First-principles data

Formula, Space group, Case, Theory, Result
orthorhombic Rb2PtSe2, "Immm, #71", on the lattice of Rb2PtS2, DFT-PBEsol, static εr 9
chalcopyrite CdSnSb2, -, +1.2% biaxial strain in the (100) plane, PET-MAD-S 1.6+D3(BJ) (machine-learned potential), atomic volume 35 Å3/atom